compound & symmetry & case & method & remark & result \\
\hline
La3Rh2 & R-3 & neutral La vacancy (14-fold site), 30-atom cell, Rh-rich & DFT (r2SCAN) & - & formation energy -0.42 eV \\
(100) Ir₂Ti₂Ca surface & No. 139 & film thickness 8.4 Å & HSEsol+SOC & - & theoretical band gap 0.00 eV \\
Zr₆MgN & No. 2 & Ti at the Zr position (TiZr) (14-fold site), 1 in every 18 substituted & DFT (PBEsol) & - & substitution energy 0.29 eV \\
HgCd₂Se₂Te & No. 8 & - & DFT (PBEsol) & - & lowest optical phonon at the zone centre (negative if imaginary) 26.78 cm⁻¹ \\
Ga₃RuSr₂ & No. 194 & neutral vacant Ru site (VRu), 36-atom supercell, elemental reference states & optB88-vdW & doubtful: it includes the strain energy of another functional's geometry & formation energy 1.50 eV \\
BiAlCa₂O₆ & No. 14 & Sn at the Bi position (SnBi), 1 in every 4 substituted & hybrid DFT (HSE06) & doubtful & theoretical widest gap near the Fermi level 2.862 eV \\
Al₄Ga₂As₃Sb₃ & No. 156 & neutral Ga antisite on the As site (GaAs) (next to 1 Al and 3 Ga), 48-atom supercell & DFT (r2SCAN) & doubtful: the moment doesn't fit the electron count, so bands are partly filled on this k-mesh & net spin moment of the cell 1.775 μB; largest spin moment on one atom 0.286 μB \\
Pb₄Rh₄Ti₃HfLi₄ & No. 215 & - & DFT (PBEsol) & - & shear modulus (Hill average) 51.26 GPa; Young's modulus (Hill average) 135.8 GPa; highest zone-centre vibration of the computed cell 406.8 cm⁻¹; median energy of the optical transitions 2.465 eV; energy of mixing from LiHfRhPb and LiTiRhPb in the F-43m structure 2.201 meV/atom; Poisson's ratio (Hill average) 0.325 \\